ZrNbTa2SiGe (space group #44) / AM05 (remark: doubtful: it includes the strain energy of another functional's geometry) / energy of mixing from ZrNbTa2Ge2 and ZrNbTa2Si2 in the P4mm structure: 0.825 meV/atom